Calculations on HfMnPtRh (space group F-43m) with DFT-HSE06 yield a lowest zone-center optical phonon frequency (negative if imaginary) of 127.5 cm⁻¹.
Calculations on Ba3NP (space group No. 194) with DFT-PBEsol yield a lowest zone-center optical phonon frequency (negative if imaginary) of -35.73 cm⁻¹.